- MoGeSi (No. 123), (1 1 0) facet, t_film = 4.6 Å: LDA density of states within about 0.2 eV of the Fermi level 0.747 states/eV per atom
- Pt5Cu (No. 12), (1 0 0) facet, t_film = 17.4 Å: HSE06 density of states within about 0.2 eV of the Fermi level 0.747 states/eV per atom
- Al2BAs3, film with its surfaces parallel to the (010) planes, ~11 Å thick, indexed on the ordered crystal's axes, outermost As replaced by Sb: PBEsol+D3 density of states within about 0.2 eV of the Fermi level 0.186 states/eV per atom
- NbWMo2 (No. 216), (1 1 0) facet, t_film = 9.0 Å: LDA (remark: doubtful) density of states within about 0.2 eV of the Fermi level 0.747 states/eV per atom
- AuSnSb (No. 198), (0 0 1) facet, t_film = 10.0 Å: r2SCAN+SOC density of states within about 0.2 eV of the Fermi level 0.306 states/eV per atom
- Co2ZnGe (No. 123), (1 1 0) facet, t_film = 8.0 Å: HSE06 density of states within about 0.2 eV of the Fermi level 0.408 states/eV per atom
- ScCrAs2 (No. 166), (11-20) facet, t_film = 5.6 Å: HSE06 density of states within about 0.2 eV of the Fermi level 0.278 states/eV per atom, spin polarisation near the Fermi level 66.71 %, largest spin moment on one atom 3.594 μB
- Sc3PtGa5 (No. 189), (10-10) facet, t_film = 11.4 Å: HSE06 density of states within about 0.2 eV of the Fermi level 0.400 states/eV per atom
- Zr2TaFe (No. 99), (1 1 0) facet, t_film = 10.9 Å: r2SCAN density of states within about 0.2 eV of the Fermi level 0.774 states/eV per atom, spin polarisation near the Fermi level -13.73 %, largest spin moment on one atom 2.107 μB
- Ir3Zn7 (No. 12), (1 1 0) facet, t_film = 14.7 Å: PBEsol density of states within about 0.2 eV of the Fermi level 0.334 states/eV per atom
- Zr3Cr2N5 (No. 12), (1 0 0) facet, t_film = 8.8 Å: PBEsol density of states within about 0.2 eV of the Fermi level 0.386 states/eV per atom, spin polarisation near the Fermi level 0.73 %, largest spin moment on one atom 2.365 μB
- NiCu5Al6 (No. 65), (0 1 0) facet, t_film = 18.5 Å: r2SCAN+rVV10 density of states within about 0.2 eV of the Fermi level 0.207 states/eV per atom
- PtNi5 (No. 123), (1 0 1) facet, t_film = 12.5 Å: r2SCAN density of states within about 0.2 eV of the Fermi level 0.941 states/eV per atom, spin polarisation near the Fermi level -64.97 %, largest spin moment on one atom 0.985 μB
- Mn2Rh3Ge (No. 164), (11-20) facet, t_film = 4.2 Å: r2SCAN density of states within about 0.2 eV of the Fermi level 0.712 states/eV per atom, spin polarisation near the Fermi level 23.64 %, largest spin moment on one atom 4.211 μB
- BaNiAuP (No. 129), (1 0 1) facet, t_film = 7.3 Å: GAM (remark: doubtful) density of states within about 0.2 eV of the Fermi level 0.738 states/eV per atom
- IrPd2Zn5 (I4/mmm), (100) surface, 9.7 Å film: r2SCAN (remark: doubtful) density of states within about 0.2 eV of the Fermi level 0.367 states/eV per atom
- Y2Mo2Ge2C, film with its surfaces parallel to the (100) planes, ~9 Å thick, indexed on the ordered crystal's axes, outermost Mo replaced by Cr: BEEF-vdW density of states within about 0.2 eV of the Fermi level 0.672 states/eV per atom, spin polarisation near the Fermi level 15.71 %, largest spin moment on one atom 2.928 μB
- TaNb2Ru5 (No. 55), (1 0 0) facet, t_film = 8.1 Å: r2SCAN density of states within about 0.2 eV of the Fermi level 0.751 states/eV per atom
- In3Se2 (No. 166): TM density of states within about 0.2 eV of the Fermi level 0.251 states/eV per atom
- MgVGe (No. 129), (1 0 0) facet, t_film = 3.8 Å: HSE06 density of states within about 0.2 eV of the Fermi level 0.647 states/eV per atom
- LaRhGeO (No. 129), (1 0 0) facet, t_film = 8.2 Å: PBEsol (remark: doubtful) density of states within about 0.2 eV of the Fermi level 0.387 states/eV per atom
- InNiO3 (No. 62), (0 0 1) facet, t_film = 10.2 Å: BEEF-vdW density of states within about 0.2 eV of the Fermi level 0.246 states/eV per atom, spin polarisation near the Fermi level 41.66 %, largest spin moment on one atom 0.757 μB
- Fe4Pt4Ni (No. 139), (1 0 0) facet, t_film = 8.1 Å: PBEsol density of states within about 0.2 eV of the Fermi level 1.044 states/eV per atom, spin polarisation near the Fermi level -58.47 %, largest spin moment on one atom 2.982 μB
- CeSbTe (No. 129): r2SCAN (remark: doubtful: the cell isn't fully relaxed) density of states within about 0.2 eV of the Fermi level 1.746 states/eV per atom, spin polarisation near the Fermi level 90.24 %, largest spin moment on one atom 0.899 μB
- ZrPd2Au (No. 139): r2SCAN density of states within about 0.2 eV of the Fermi level 0.323 states/eV per atom, mean Fermi velocity 6.030 10⁵ m/s
- Mo4GaGeC2 (No. 187): PBEsol density of states within about 0.2 eV of the Fermi level 0.533 states/eV per atom, shear modulus (Hill average) 100.3 GPa, Young's modulus (Hill average) 260.9 GPa, elastic constant C11 324.1 GPa, elastic constant C12 130.8 GPa, elastic constant C13 182.1 GPa
- Pd6CuAl2 (No. 69), (0 0 1) facet, t_film = 18.2 Å: r2SCAN density of states within about 0.2 eV of the Fermi level 0.282 states/eV per atom
- Nb5Pd4Au (P4/mmm), (110) surface, 3.9 Å film: HISS density of states within about 0.2 eV of the Fermi level 0.801 states/eV per atom
- Cu2Sn3, film with its surfaces parallel to the (0001) planes, ≈13 Å thick, Sn → Al substitution at the outermost Sn sites: PBEsol (remark: doubtful) density of states within about 0.2 eV of the Fermi level 0.520 states/eV per atom
- Zr3Fe2Au (P4/mmm), (101) surface, 8.9 Å film: PBEsol density of states within about 0.2 eV of the Fermi level 1.073 states/eV per atom
- Sc4HfAl2 (No. 166): r2SCAN density of states within about 0.2 eV of the Fermi level 0.953 states/eV per atom
- Pt8Sn (I4/mmm): r2SCAN+D3(BJ)+SOC density of states within about 0.2 eV of the Fermi level 0.917 states/eV per atom